| Formula | Space group | Functional | Result |
|---|---|---|---|
| A15 V<sub>3</sub>Au | Pm-3n, No. 223 | DFT-r2SCAN | Drude plasma energy ħΩ_p 2.34 eV; square root of the mean-square Fermi velocity 1.55 ×10⁵ m/s; figure of merit ρ<sub>0λ</sub> 15.7 ×10⁻¹⁶ Ω m² |
| Mg<sub>8</sub>CoSn<sub>2</sub> intermetallic | C2/m, No. 12 | DFT-r2SCAN | Drude plasma energy ħΩ_p 2.79 eV; square root of the mean-square Fermi velocity 4.03 ×10⁵ m/s; figure of merit ρ<sub>0λ</sub> 28.8 ×10⁻¹⁶ Ω m²; lowest plasma frequency ω<sub>p</sub> 2.49 eV; largest intraband plasma frequency 2.97 eV; ρλ product along the best axis 25.0 ×10⁻¹⁶ Ω m² |
| MgFe<sub>4</sub>Ge<sub>6</sub> (magnesium iron germanide) | I-42m, No. 121 | DFT-r2SCAN | Drude plasma energy ħΩ_p 0.39 eV; square root of the mean-square Fermi velocity 1.10 ×10⁵ m/s; figure of merit ρ<sub>0λ</sub> 389 ×10⁻¹⁶ Ω m²; lowest plasma frequency ω<sub>p</sub> 0.38 eV; largest intraband plasma frequency 0.41 eV; ρλ product along the best axis 382 ×10⁻¹⁶ Ω m² |
| PdPtP | Pnma | DFT-r2SCAN | Drude plasma energy ħΩ_p 3.37 eV; square root of the mean-square Fermi velocity 4.40 ×10⁵ m/s; figure of merit ρ<sub>0λ</sub> 20.3 ×10⁻¹⁶ Ω m²; lowest plasma frequency ω<sub>p</sub> 3.32 eV; largest intraband plasma frequency 3.42 eV; ρλ product along the best axis 19.6 ×10⁻¹⁶ Ω m² |
| ordered Ba<sub>0.375</sub>Ca<sub>0.625</sub> | R-3m, No. 166 | DFT-r2SCAN | Drude plasma energy ħΩ_p 1.43 eV; square root of the mean-square Fermi velocity 2.19 ×10⁵ m/s; figure of merit ρ<sub>0λ</sub> 58.2 ×10⁻¹⁶ Ω m²; lowest plasma frequency ω<sub>p</sub> 0.34 eV; largest intraband plasma frequency 1.74 eV; ρλ product along the best axis 39.8 ×10⁻¹⁶ Ω m² |
| La<sub>3</sub>RuBr<sub>3</sub> (lanthanum ruthenium bromide) | I4<sub>1</sub>32, No. 214 | r2SCAN+rVV10 | Drude plasma energy ħΩ_p 1.27 eV; square root of the mean-square Fermi velocity 1.82 ×10⁵ m/s; figure of merit ρ<sub>0λ</sub> 58.1 ×10⁻¹⁶ Ω m² |
| UAu<sub>2</sub>In intermetallic | Fm-3m, No. 225 | DFT-r2SCAN | Drude plasma energy ħΩ_p 3.98 eV; square root of the mean-square Fermi velocity 4.82 ×10⁵ m/s; figure of merit ρ<sub>0λ</sub> 15.8 ×10⁻¹⁶ Ω m² |
| Na<sub>2</sub>CeSnBr<sub>8</sub> (sodium cerium tin bromide) | P2/m, No. 10 | r2SCAN+rVV10 | Drude plasma energy ħΩ_p 1.26 eV; square root of the mean-square Fermi velocity 1.43 ×10⁵ m/s; figure of merit ρ<sub>0λ</sub> 75.1 ×10⁻¹⁶ Ω m²; lowest plasma frequency ω<sub>p</sub> 0.16 eV; largest intraband plasma frequency 2.00 eV; ρλ product along the best axis 30.6 ×10⁻¹⁶ Ω m² |
| VMnRu<sub>2</sub> intermetallic | Fm-3m, No. 225 | DFT-r2SCAN | Drude plasma energy ħΩ_p 4.44 eV; square root of the mean-square Fermi velocity 3.94 ×10⁵ m/s; figure of merit ρ<sub>0λ</sub> 11.5 ×10⁻¹⁶ Ω m²; transport spin polarisation 73 % |
| TiTaFeRu intermetallic | P4mm, No. 99 | DFT-r2SCAN | Drude plasma energy ħΩ_p 4.38 eV; square root of the mean-square Fermi velocity 4.41 ×10⁵ m/s; figure of merit ρ<sub>0λ</sub> 12.0 ×10⁻¹⁶ Ω m²; lowest plasma frequency ω<sub>p</sub> 4.30 eV; largest intraband plasma frequency 4.55 eV; ρλ product along the best axis 10.7 ×10⁻¹⁶ Ω m² |
| Ni<sub>2</sub>Ru<sub>2</sub>Ir<sub>5</sub> intermetallic | P-1, No. 2 | DFT-r2SCAN | Drude plasma energy ħΩ_p 4.62 eV; square root of the mean-square Fermi velocity 3.21 ×10⁵ m/s; figure of merit ρ<sub>0λ</sub> 8.01 ×10⁻¹⁶ Ω m²; lowest plasma frequency ω<sub>p</sub> 4.32 eV; largest intraband plasma frequency 4.80 eV; ρλ product along the best axis 7.41 ×10⁻¹⁶ Ω m² |
| RhIrZnIn intermetallic | F-43m, No. 216 | DFT-r2SCAN | Drude plasma energy ħΩ_p 6.07 eV; square root of the mean-square Fermi velocity 8.74 ×10⁵ m/s; figure of merit ρ<sub>0λ</sub> 12.2 ×10⁻¹⁶ Ω m² |
| La2Pt2Te | P4/mbm | r2SCAN+rVV10 | Drude plasma energy ħΩ_p 3.12 eV; square root of the mean-square Fermi velocity 5.51 ×10⁵ m/s; figure of merit ρ<sub>0λ</sub> 29.0 ×10⁻¹⁶ Ω m²; lowest plasma frequency ω<sub>p</sub> 3.03 eV; largest intraband plasma frequency 3.17 eV; ρλ product along the best axis 27.6 ×10⁻¹⁶ Ω m² |
| RuPd<sub>2</sub>Pt<sub>8</sub> intermetallic | C2/m, No. 12 | DFT-r2SCAN | Drude plasma energy ħΩ_p 4.83 eV; square root of the mean-square Fermi velocity 3.29 ×10⁵ m/s; figure of merit ρ<sub>0λ</sub> 8.57 ×10⁻¹⁶ Ω m²; lowest plasma frequency ω<sub>p</sub> 4.55 eV; largest intraband plasma frequency 5.07 eV; ρλ product along the best axis 7.81 ×10⁻¹⁶ Ω m² |
| VNiGa intermetallic | I4mm, No. 107 | DFT-r2SCAN | Drude plasma energy ħΩ_p 3.45 eV; square root of the mean-square Fermi velocity 2.78 ×10⁵ m/s; figure of merit ρ<sub>0λ</sub> 13.5 ×10⁻¹⁶ Ω m²; lowest plasma frequency ω<sub>p</sub> 3.40 eV; largest intraband plasma frequency 3.47 eV; ρλ product along the best axis 11.8 ×10⁻¹⁶ Ω m² |
| HfFeRhGa intermetallic | F-43m, No. 216 | DFT-r2SCAN | Drude plasma energy ħΩ_p 1.06 eV; square root of the mean-square Fermi velocity 2.50 ×10⁵ m/s; figure of merit ρ<sub>0λ</sub> 137 ×10⁻¹⁶ Ω m² |